Simulation summary

With CCSD(T)//ωB97X-D3(BJ), we obtain for the homogeneous gas-phase reaction of CrO$_{2}$Cl$_{2}$ with SiH$_{3}$N(CH$_{3}$)$_{2}$ producing CrO$_{2}$(N(CH$_{3}$)$_{2}$)Cl with release of SiH$_{3}$Cl (remark: not checked against measurements; its basis overbinds saddles with such heavy atoms, so the barrier is probably too low) an enthalpy of the singlet transition state relative to the separated reactants at 298 K of 9.6 kJ/mol. With optB88-vdW//rev-vdW-DF2, we obtain for SiHCl$_{2}$ adsorbed on Si-terminated IrSi(011) (axes b < a < c) with 5.1 F per nm² adsorbed beforehand (1.57 nm² cell) (remark: the same calculation in rev-vdW-DF2 missed its lab check on clean surfaces) a formation energy (gas-phase references: HCl, SiH$_{4}$, H$_{2}$) of -3.00 eV. With RPBE//rev-vdW-DF2, we obtain for the reaction SiH3N(CH3)2* → SiH2N(CH3)2* + H* on Si-terminated TaSi2(10-12) precovered with 7.9 CH3 per nm² (1.53 nm² cell) (remark: the layer has a lower arrangement that the search missed; the surface itself rearranges; it binds differently on the clean surface) a difference in gas-referenced transition-state energy between the covered and clean surfaces (covered − clean) of 2.73 eV. With DFT-r2SCAN, we obtain for diffusion of the interstitial O along the coincidence interface of Al-terminated θ-CuAl2(001) with N-terminated WC-type TaN(0001) (matched at 3:15 surface cells, rotated by 15°, TaN strained by 0.1% and -3.7%) (remark: this method missed its lab check; an idealized interface) a ΔE$_{m}$ ([010]) of 2.30 eV, a ΔE$_{m}$ ([$\bar{1}$00]) of 2.30 eV, a lowest-direction migration energy relative to bulk of 0.94 eV and a migration barrier in the easiest direction minus the bulk's, plus the segregation energy of 0.09 eV. With r2SCAN+rVV10, we obtain for the etch step (*NH)Si(CH3)3 + HF(g) → *NH2 + SiF(CH3)3(g) (HF breaking the last Si-N back bond) on α-cristobalite SiO$_{2}$(101) surface with 4.9 single silanols/nm² (1.63 nm² cell) (remark: not checked against measurements) an overall reaction energy (isolated reactants to isolated products) of -0.73 eV, an energy of the adsorbed products relative to the separated reactants of -1.25 eV and a desorption energy of the gas-phase product of 0.52 eV. Calculations on the O$_\text{i}$ defect in wurtzite aluminum nitride in P6$_{3}$mc, No. 186 (net spin 1 μB at charge +1 and 0 μB at charge 0) with DFT-r2SCAN (remark: the same atoms are lower as another defect; such values missed their lab check) yield an effective phonon energy ħΩ in charge state +1, along the +1/0 configuration coordinate of 38 meV, an energy released on relaxing charge state 0 from the equilibrium geometry of charge state +1 to its own of 1.28 eV, a Huang–Rhys S of the final charge state 0 after a vertical transition at the geometry of charge state +1 of 23, an effective phonon energy ħΩ in charge state 0, along the +1/0 configuration coordinate of 50 meV and an emission linewidth at 0 K for electron capture by the +1 charge state of 0.46 eV. Calculations on the reaction Ti(N(CH3)2)4* → Ti(CH3NCH2)(N(CH3)2)3* + H* on Si-terminated C54-TiSi2(111) precovered with 7.7 CH3 per nm² (1.82 nm² cell) with harmonic transition-state theory on RPBE//rev-vdW-DF2 (remark: the surface itself rearranges; may be too fast, as any rise to the separated fragments isn't counted) yield a decadic logarithm of the reactive sticking coefficient at 300 °C in the absence of blocking by the layer of -28.7. With HSE06 on r2SCAN geometries, we obtain for an In atom (bonded to 7 O; 3.54 Å from the defect) at an O vacancy holding one H (charge -1; as H on metal; the missing O was bonded to 2 Ga; nearest metals Ga at 1.4 Å, Ga at 1.7 Å, Ga at 2.6 Å, In at 2.9 Å and In at 3.5 Å) in a-In-Ga-O (cation ratio In:Ga = 1:2) (remark: such values missed their lab check, which had only other elements; a learned potential made the glass; metals trap two of the electrons, and in HSE06 such forms are almost never as stable as charge +1) a QCC C_Q for In-115 of -76 MHz.